Simulation summary

(001) Ti3ZnN surface (space group Cmcm); r2SCAN; specific surface energy: 2.15 J/m^2
(001) CaFe6O10 surface (space group P-1); r²SCAN+U (remark: may be polar); specific surface energy: 1.30 J/m^2
(211) cubic antiperovskite Rb3AuO surface; r2SCAN; specific surface energy: 0.26 J/m^2
(01-12) Co2Zn surface (space group P-3m1); r²SCAN+rVV10; specific surface energy: 2.21 J/m^2
(010) K8Ag2MoS8 surface (space group P2/c); r2SCAN; specific surface energy: 0.14 J/m^2
(100) PdTiO4 surface (space group Cmmm); r2SCAN; specific surface energy: 1.20 J/m^2
Cu2Ni3O5 (space group C2/m), (101) surface; r²SCAN+U; specific surface energy: 0.75 J/m^2
(10-17) Sc2GeTe surface (space group R-3m); r2SCAN; specific surface energy: 0.79 J/m^2
(111) Ru3Ge7 surface (space group Im-3m); r2SCAN; specific surface energy: 1.14 J/m^2
(11-23) Ni2FeSbO6 surface (space group R3); r²SCAN+U (remark: may be polar); specific surface energy: 1.47 J/m^2
(001) Ag3In(PO4)2 surface (space group C2/m); r2SCAN; specific surface energy: 0.57 J/m^2
(001) FeIr4Al2B surface (space group Amm2); r2SCAN; specific surface energy: 2.21 J/m^2
(10-17) BaIn2Ge6As2 surface (space group R-3m); r2SCAN; specific surface energy: 0.73 J/m^2
(10-12) MnAs2O6 surface (space group P-31m); r2SCAN; specific surface energy: 0.88 J/m^2
(102) TaPtCu surface (space group Pnma); r2SCAN; specific surface energy: 1.98 J/m^2
(110) Ag2HgZnF4 surface (space group I-42m); r2SCAN; specific surface energy: 0.05 J/m^2